Formula	Symmetry	Functional	Result
TaVB₂	Amm2	r²SCAN	resistivity times mean free path along worst axis 20.7 ×10⁻¹⁶ Ω m²
Mn₂Ru(CN)₆	P3̄1m	r2SCAN with spin–orbit coupling	magnetic anisotropy constant 0.12 MJ/m³; magnetic anisotropy energy 0.076 meV per magnetic atom
Ba4LaSn3O12	Im-3m	r²SCAN	elastic constant (C11) 254 GPa; elastic constant (C12) 73.8 GPa; elastic constant (C44) 57.8 GPa
HfTi₂Se	Cmcm	r²SCAN	volume 17.4 Å³/atom
Nb₄VIr₅	P4/mmm	r²SCAN	mean Bader charge (Nb) 1.21 e; mean Bader charge (V) 1.27 e; mean Bader charge (Ir) -1.22 e
AuAlS₂	R3̄m	r²SCAN	gap slope with pressure -31.2 meV/GPa; computed gap slope with log volume 2.44 eV; computed least direct gap slope with log volume 1.35 eV; hydrostatic bulk modulus 78.2 GPa
V₃Pd	Cmmm	r²SCAN	energy of formation -0.12 eV/atom
TaNb₂Sn	P4/mmm	r²SCAN	energy of formation -0.13 eV/atom